First-principles data

Task: estimate the r²SCAN result for potassium tetrafluoroargentate(III) (I4/mcm).
Answer: D$_{calc}$ 3.76 g/cc, signed distance to the hull of all other phases (positive above) -75 meV per atom and atomization energy per atom 3.13 eV atom⁻¹
Experiment gives it a density of 3.81 g/cm³ (KBrF4 type, powder, X-ray density).